DFT results

* CoSi2 [I4/mcm]: HSE12 N(E) within ~0.4 eV of E_F 0.217 states/eV per atom, maximum phonon frequency at Γ (simulation cell) 451.9 cm^-1
* In₄Sn [C2/m]: SG4 N(E) within ~0.4 eV of E_F 0.458 states/eV per atom
* Ca₂Pt₃Cu [R3̄m]: r2SCAN+SOC N(E) within ~0.4 eV of E_F 0.484 states/eV per atom
* SnPbGe3Si3 [Pm]: SOGGA N(E) within ~0.4 eV of E_F 0.118 states/eV per atom
* Zr₆C [P3̄1m]: DFT-LDA N(E) within ~0.4 eV of E_F 1.068 states/eV per atom
* V₅In [Cmmm]: GGA-PBEsol N(E) within ~0.4 eV of E_F 0.944 states/eV per atom
* ZnPd2Si2 [C2/m]: HSE N(E) within ~0.4 eV of E_F 0.252 states/eV per atom, maximum phonon frequency at Γ (simulation cell) 387.0 cm^-1
* Ca₄RuIr₃Ga₂Si₂ [Fmm2]: r²SCAN N(E) within ~0.4 eV of E_F 0.361 states/eV per atom, maximum phonon frequency at Γ (simulation cell) 383.7 cm^-1, mixing enthalpy with respect to P4mm Ca₂Ir₂GaSi and P4mm Ca₂Ru₂GaSi -13.31 meV atom⁻¹
* SrPd₄O₈ [R3̄m]: GGA-PBEsol N(E) within ~0.4 eV of E_F 0.798 states/eV per atom
* PbSi₇C₂Ge₆ [Imm2], ε_[001] = +1.6%, uniaxial: GGA-PBEsol N(E) within ~0.4 eV of E_F 0.244 states/eV per atom, energy relative to the unstrained structure 1.228 meV atom⁻¹, uniaxial stress (tension positive) 1.342 GPa
* ScFe [Pm3̄m]: GGA-PBEsol N(E) within ~0.4 eV of E_F 1.426 states/eV per atom, spin polarization P close to the Fermi level -62.77 %, max. atomic spin moment m_s 0.969 Bohr magnetons
* LuNi₃Cu₂ [P6/mmm]: LDA (VWN) N(E) within ~0.4 eV of E_F 0.825 states/eV per atom
* BaSr2Cu3O6 [C2/m]: DFT-LDA N(E) within ~0.4 eV of E_F 0.287 states/eV per atom
* HfFePt₂ [P4/mmm]: HISS N(E) within ~0.4 eV of E_F 0.315 states/eV per atom, spin polarization P close to the Fermi level 8.76 %, max. atomic spin moment m_s 3.288 Bohr magnetons
* rutile-type IrO₂: optB86b-vdW N(E) within ~0.4 eV of E_F 0.475 states/eV per atom
* ordered Ta₀.₅Nb₀.₅Co₂Al₃ [I4/mmm]: optB88-vdW N(E) within ~0.4 eV of E_F 0.521 states/eV per atom
* W2PbP [Cmm2]: r2SCAN+rVV10 N(E) within ~0.4 eV of E_F 0.575 states/eV per atom
* SrPtGe₃ [Fmm2]: DFT-LDA N(E) within ~0.4 eV of E_F 0.310 states/eV per atom
* Ru10SiGe [C2/m]: HSEsol N(E) within ~0.4 eV of E_F 0.730 states/eV per atom
* CoSn [Cmcm]: r²SCAN N(E) within ~0.4 eV of E_F 1.012 states/eV per atom, maximum phonon frequency at Γ (simulation cell) 246.0 cm^-1
* Zr₃WSSe₇ [Pm], fixed Mo₃WSSe₇ cell: r2SCAN+rVV10 N(E) within ~0.4 eV of E_F 0.444 states/eV per atom
* HfMo₃S₅Te₃ [P3m1]: rVV10 N(E) within ~0.4 eV of E_F 0.291 states/eV per atom, spin polarization P close to the Fermi level 8.43 %, Hill-averaged shear modulus G_H 22.75 GPa, Hill-averaged Young's modulus 58.64 GPa, stiffness matrix element C11 118.4 GPa, stiffness matrix element C12 48.01 GPa
* BaAuO₂ [C2/m]: r²SCAN N(E) within ~0.4 eV of E_F 1.117 states/eV per atom
* Hf₂TiRh₉ [P3̄m1]: HSE N(E) within ~0.4 eV of E_F 0.570 states/eV per atom, Hill-averaged shear modulus G_H 141.3 GPa, Hill-averaged Young's modulus 356.7 GPa, stiffness matrix element C11 460.3 GPa, stiffness matrix element C12 156.3 GPa, stiffness matrix element C13 132.7 GPa
* Lu₂AlSn₃O₆ [C2/m]: HISS N(E) within ~0.4 eV of E_F 0.101 states/eV per atom
* La₃SbBiAs [C2/c], at a pressure of 1.5 GPa: optB88-vdW N(E) within ~0.4 eV of E_F 0.194 states/eV per atom
* TaNb3V4Al4 [Pmm2]: optB86b-vdW N(E) within ~0.4 eV of E_F 0.891 states/eV per atom
* Ir6Zn3ZrAl2 [Immm]: HSE N(E) within ~0.4 eV of E_F 0.171 states/eV per atom, maximum phonon frequency at Γ (simulation cell) 326.8 cm^-1
* SnCd₅Se₅Te [P3m1]: TPSS N(E) within ~0.4 eV of E_F 0.145 states/eV per atom
* Na2AgPoF [P4/mmm]: GGA-PBEsol N(E) within ~0.4 eV of E_F 0.104 states/eV per atom
* Sc₄TiVNi₆ [C2/m], at a pressure of 15 GPa: r2SCAN+rVV10 N(E) within ~0.4 eV of E_F 0.721 states/eV per atom
* CdSnGe₂As₄ [I4̄]: GGA-PBEsol N(E) within ~0.4 eV of E_F 0.449 states/eV per atom, maximum phonon frequency at Γ (simulation cell) 236.5 cm^-1